Calculated properties

| compound | space group | system | functional | remark | net magnetic moment μ [μB/atom] | lab value |
|---|---|---|---|---|---|---|
| NiPd | R-3m | at the lattice parameters of NiFe | PBEsol | - | 0.47 | - |
| FeLa2BiO6 | R-3 | - | PBE | - | 0.49 | - |
| NaLiMn₂O₃ | P2₁2₁2₁ | - | r2SCAN | - | 0.00 | - |
| Sr₂TiMnO₆ | P4/mmm | uniaxially strained by +2.4% along [110], zero transverse strain | PBEsol | not the ground state | 0.30 | - |
| VPtTe₄ | P2/m | - | PBE | - | 0.27 | - |
| NaCl-type gadolinium mononitride | - | biaxially strained by +1% in the (110) plane, cell otherwise fixed | PBE | - | 3.50 | unstrained GdN (Fm-3m): saturation moment per atom = 3.5 μB |
| Ba2MnVO6 | Pmm2 | - | PBE | - | 0.36 | - |
| CaMn₃Pt₄O₁₂ | Immm | - | PBE+U | - | 0.25 | - |
| VMo₂S₆ | - | 2D sheet, at the lattice parameters of VSn₂S₆ | revPBE | - | 0.11 | - |
| PrSc₃B₄O₁₂ | R32 | - | HSE06 | - | 0.10 | - |
| MnTe (manganese(II) telluride) | P6₃/mmc | under biaxial strain of +1.5% in the (11-20) plane | HSE06 | - | 0.00 | - |
| Cd4Mn2S3Se3 | P3m1 | - | PBE | - | 0.83 | - |